Computed values

With PW91, we obtain for MoW2O9 in Cmmm, No. 65 a volume of 15 Å³ per atom. Calculations on Fe2YB2 in I4/mmm, No. 139 ((100) plane strained biaxially by -4.5%) with PBE yield a calculated band gap of 0.0 eV. Calculations on ordered Ge0.5Si0.5O2 in Cmmm, No. 65 (constrained to the TiSiO4 lattice) with PBE yield a lowest optical phonon at the zone centre (negative if imaginary) of 196.0 cm⁻¹. With PBEsol, we obtain for Ge3Si3N8 in R3 (+1% biaxial strain in the (10-10) plane) a lattice constant c of 5.813 Å, a density of 4.651 g/cm³, a mean distance to the nearest neighbour of 1.771 Å, a shortest distance from N to its first shell of neighbours of 1.740 Å, a longest distance from N to its first shell of neighbours of 1.869 Å and a strain normal to the (10-10) plane of -0.696 %. Calculations on Te2MoO9 in P4/mmm, No. 123 (pressure: 2.5 GPa) with PBE yield a density of states within about 0.4 eV of the Fermi level of 0.178 states/eV per atom. With PBE+U, we obtain for InMn2V2O10 in C2/m, No. 12 a volume of 13 Å³ per atom. Calculations on Hf3TiN2 in Amm2 with PBEsol yield a density of 11.85 g/cm³, a mean distance to the nearest neighbour of 2.149 Å, a lattice constant a of 3.172 Å, a lattice constant b of 7.485 Å, a lattice constant c of 7.219 Å and a mean distance from the Ti site to its 3 nearest neighbours of 2.096 Å. With HSE06, we obtain for AlGaIn2O6 in R3, No. 146 a calculated band gap of 3.5 eV.